Computed values

| Compound | Case | Functional | Bader atomic charge of the reacting silicon atom in the transition-state structure [e] | Bader atomic charge of the reacting fluorine atom in the transition-state structure [e] | Bader atomic charge of the reacting sulfur atom in the transition-state structure [e] | Bader atomic charge of the reacting chlorine atom in the transition-state structure [e] |
|---|---|---|---|---|---|---|
| α-cristobalite SiO2(101) with 4.9 F per nm² | ligand transfer F* + SOCl2 → Cl* + SOFCl, which hands Cl to a top Si atom (originally bonded to 3 O and 1 F), 1.63 nm² cell | r2SCAN+rVV10 | 3.31 | -0.76 | 1.94 | -0.70 |